Calculated properties

## LuBiC$_{3}$N$_{6}$ in R3
mTASK results
remark: doubtful
directionally averaged hole effective mass (harmonic mean): 2.520 m0

## C$_{7}$H$_{8}$N$_{4}$Te in P2$_{1}$, -2% biaxial strain in the (010) plane
LAK results
remark: doubtful
directionally averaged hole effective mass (harmonic mean): 5.492 m0